compound	space group	system	functional	result
ScBaP	P4/nmm	neutral Sc vacancy (VSc), 24-atom cell	r2SCAN meta-GGA	density of states within about 0.4 eV of the Fermi level 0.877 states/eV per atom
NaTl2CrCl6	P-3m1	(11-20) surface, 10.3 Å film	HSE06 hybrid DFT	mean distance to the nearest neighbour 2.549 Å; distance between the film's outermost nuclei 10.24 Å; shortest distance between two atoms 2.324 Å
Ti3B3N	Cmcm	(001) surface, 4.5 Å film	r2SCAN+D3(BJ)-ATM	work function 3.81 eV
Co2CsS2(100)	I4/mmm	7.4 Å film	DFT (PBEsol)	work function 3.31 eV
GaYI4	C2/m	neutral O interstitial defect (O_i), 36-atom cell	RS-DDH	calculated widest gap near the Fermi level 2.167 eV; calculated gap between filled and empty levels 2.167 eV
KRb2OCl(100)	Cmcm	8.2 Å film	HSE03	calculated band gap 1.02 eV
AgRhBa2N	P4/mmm	substitutional Au on the Ag site (AuAg), 1 in 6	HSE06 hybrid DFT	density of states within about 0.4 eV of the Fermi level 0.345 states/eV per atom
D019 Co3W	P6_3/mmc	-	HISS	density of states within about 0.4 eV of the Fermi level 0.463 states/eV per atom; spin polarisation near the Fermi level 6.21 %; largest spin moment on one atom 1.552 μB